The reaction O-H* + Hf(NMe2)4 → O-Hf(NMe2)3* + HNMe2 (Hf(NMe2)4 = tetrakis(dimethylamido)hafnium) at a full inhibitor layer of bis(dimethylamino)dimethylsilane (bound by SiMe2(NMe2)2 + H* → SiC4H12N* + C2H7N; 1.7 per nm²) on amorphous HfO2 with 6.7 OH/nm² (1.19 nm² supercell, gas pressure 10 Pa) was studied in transition-state theory on rev-vdW-DF2//r2SCAN+rVV10 (remark: not checked against measurements; from a constrained structure, not a true saddle; includes a rearrangement of the surface; one patch of a glass that a learned potential made; the top may be a constrained point on the way into the layer; with estimated vibrations), where its Arrhenius activation energy referenced to the adsorbed state at 250 °C equals 1.20 eV, its base-10 logarithm of the unimolecular rate constant from the adsorbed state in s⁻¹ at 250 °C equals -3.3, its lg(k_rev/s⁻¹), T = 250 °C equals 3.5 and its base-10 logarithm of the reactive sticking coefficient, 250 °C equals -16.3.